First-principles data

ordered Sn0.25Si0.75O2 (space group C2/m, no. 12), neutral Si vacancy (site 2 of 2), 48 atoms/cell by DFT-r2SCAN -> mean outward NN displacement Δr around the defect 0.112 Å, greatest distance moved by any host atom 0.242 Å